## tetragonal tungsten silicide WSi2 [I4/mmm], Pt on the W site
r2SCAN meta-GGA results
relaxation volume (225-site supercell): 2.6 Å³
distance from the defect atom to the nearest Si atom: 2.65 Å
Bader charge of the Pt defect atom: -1.15 e

## gas-phase ion-pair formation e⁻ + GeCl2(OEt) → GeCl(OEt)⁺ + Cl⁻ + e⁻
ωB97M-V//ωB97X-D3(BJ) results
remark: not checked against measurements
thermochemical threshold energy at 0 K: 7.76 eV

## N-for-O substitution in amorphous Ga-Zn oxide with 1 Ga to every 1 Zn, 3-fold O site, pre-defect distances 1.84/1.89 Å to Ga and 1.91 Å to Zn
HISS results
remark: a learned potential made the glass; not checked against measurements, and a related check on crystals missed; one site in one model
reaction energy of filling the O vacancy (negative if favourable) (from ½N2, charge 0 when empty and -1 when filled, Fermi level at the conduction band minimum): -1.22 eV
reaction energy of filling the O vacancy (negative if favourable) (from ½N2, charge +2 when empty and -1 when filled, Fermi level at the conduction band minimum): -3.30 eV

## Si-O bond-breaking step in wet etching of Ga silicate by aqueous HF (cluster model Si(OH)3-OGa(OH)2(H2O)), 3 extra explicit H2O, [etchant] = 1 M, associative pathway
LC-ωPBE-D3(BJ)/SMD//B3LYP-D4 results
remark: this method missed its lab check; the metal has fewer neighbors than in many solids, so may react far more easily than its film; the metal may hold too few waters; forms with a further bridge, which can be much lower, were left out
Gibbs energy barrier at 25 °C (largest rise from the reactants or any minimum reached first): 50.8 kJ/mol
log10 of the Eyring rate per bond in s⁻¹ (25 °C, 1 mol/L of etchant): 3.9

## H2PO4⁻-induced splitting of the Si–N bond of the water-solvated silicon nitride cluster Si(NHSiH3)2F-NHSiH3, 3 extra explicit H2O, [etchant] = 1 M, associative pathway
LC-ωPBE-D3(BJ)/SMD//B3LYP-D4 results
remark: this method missed its lab check; the change with temperature is unreliable; ωB97M-V's Si-N barriers are far below those from measured etch rates
log10 of the Eyring rate per bond in s⁻¹ (80 °C, 1 mol/L of etchant): 5.6
log10 of the Eyring rate per bond in s⁻¹ (160 °C, 1 mol/L of etchant): 5.0

## gas-phase dissociative ionization e⁻ + 1-C4F8 → CF2CFCF2 + CF3⁺ + 2 e⁻, parent molecule: octafluoro-1-butene
r2SCAN-D4//ωB97X-D3(BJ) results
thermochemical threshold energy at 0 K: 12.39 eV

## gas-phase dissociative electron attachment e⁻ + SiMe2Ph → SiMePh + CH3⁻
B2GP-PLYP-D3(BJ)//ωB97X-D3(BJ) results
remark: not checked against measurements
thermochemical threshold energy at 0 K: 2.66 eV

## Be/Hf co-substituted wurtzite GaN with cation-site fractions of 12.5% Be and 12.5% Hf, fully relaxed Ga36Be6Hf6N48 supercell, one special quasi-random structure
HSE06 hybrid DFT results
remark: the same calculation in r2SCAN+rVV10 missed its lab check
optical permittivity perpendicular to c: 5.32
optical permittivity along c: 5.50

## ScCu2Si2 [I4/mmm], (101) top surface, current along [010], single crystal with fully diffuse surfaces
r2SCAN + a Boltzmann size-effect model results
remark: not checked against measurements; its bulk resistivity comes from a calculation that missed its lab check
thin-film resistivity at 295 K (5 nm thick): 30.3 μΩ cm
thin-film resistivity at 295 K (10 nm thick): 20.4 μΩ cm
thin-film resistivity at 295 K (20 nm thick): 14.9 μΩ cm

## reactant complex of the gas-phase oxidative addition Rh(acac)(CO) + SiH2Cl2 → RhH(SiHCl2)(acac)(CO), singlet; acac: acetylacetonate
ωB97M-V//ωB97X-D3(BJ) results
remark: not checked against measurements
enthalpy at 298 K relative to the separated reactants: -85.0 kJ/mol

## a-SiO2 with a surface OH coverage of 4.1 per nm², reaction [C2F3O2]* + MoO2Cl2 → Cl* + [C2F3O2]MoO2Cl at a full inhibitor layer of CF3COOH (bound by CF3COOH + OH* → C2O2F3* + H2O; 3.4 per nm²), in-plane cell area 1.45 nm², pressure of the gas 10 Pa
transition-state theory on rev-vdW-DF2//r2SCAN+rVV10 results
remark: not checked against measurements; one patch of a glass that a learned potential made; the slab has a lower form; with estimated vibrations
log10 of the net rate per site in s⁻¹, ignoring competing reactions (250 °C): -15.4
log10 of the net rate per site in s⁻¹, ignoring competing reactions (400 °C): -12.2
log10 of the net rate per site in s⁻¹, ignoring competing reactions (550 °C): -10.1

## a-Al2O3 with a surface OH coverage of 7.2 per nm², reaction GaCl3 → GaCl2* + Cl*, in-plane cell area 1.11 nm²
r2SCAN+rVV10 results
remark: not checked against measurements; one patch of a glass that a learned potential made; other bonds change too; the slab has a lower form
reaction energy (from the separated reactants to the adsorbed products): -1.90 eV

## the gas-phase dissociative ionization e⁻ + ZnHI → ZnH + I⁺ + 2 e⁻
ωB97M-V//ωB97X-D3(BJ) results
remark: not checked against measurements
thermochemical threshold energy at 0 K: 13.68 eV

## a 3-layer stack of H-MoTe2 in AbA CaC AcA stacking, sites lettered from the bottom, anions in capitals
rev-vdW-DF2 results
remark: not checked against measurements
mean electrostatic potential at layer 2's atoms minus layer 1's (from the bottom): 64.1 mV
mean electrostatic potential at layer 3's atoms minus layer 2's (from the bottom): -7.7 mV

## gas-phase reaction e + RhCl2Br → RhClBr + Cl⁺ + 2e
CCSD(T)//ωB97X-D3(BJ) results
remark: not checked against measurements; a ground state's spin is unsure
thermochemical threshold energy at 0 K: 15.09 eV

## clean W(110) surface, bis(cyclopentadienyl)dihydridomolybdenum adsorbed on a full inhibitor layer of butanethiol (bound by BuSH → C4H9* + S* + ½ H2; 2.7 per nm²), less one molecule per cell,, in-plane cell area 1.48 nm², pressure of the gas 10 Pa
transition-state theory on optB88-vdW//r2SCAN+rVV10 results
remark: not checked against measurements; with estimated vibrations
log10 of the equilibrium fractional coverage by the intact molecule, ignoring reactions (250 °C): 0.0